| Formula | System | Theory | Remark | Defect segregation energy, E_seg, from the CoSi bulk to the boundary (negative for attraction) [eV] |
|---|---|---|---|---|
| diffusion of the Co self-interstitial along the coincidence interface of B20 CoSi(001) with Ta-terminated WC-type TaN(0001) | matched at 8:21 surface cells, rotated by 0°, TaN strained by -0.5% and -1.5% | DFT (PBEsol) | the same calculation in r2SCAN missed its lab check; an idealized interface; the defect's lowest form includes an antisite, and might come apart; not relaxed in its magnetic state; the interface was relaxed in a higher electronic state | -3.24 |